DFT results

intermetallic YZr2Cu9 (space group R-3m), neutral Y-on-Zr antisite, 36-atom cell, from the pure elements; SevenNet-0 (machine-learned potential); E_f: -0.15 eV
BaAs2 (barium arsenide) (space group Pc), Sb substituting for As (site 4 of 6), 1 in 24; HSE06; calculated widest DOS gap near the Fermi level E_F: 0.903 eV; calculated energy gap between occupied and unoccupied states: 0.903 eV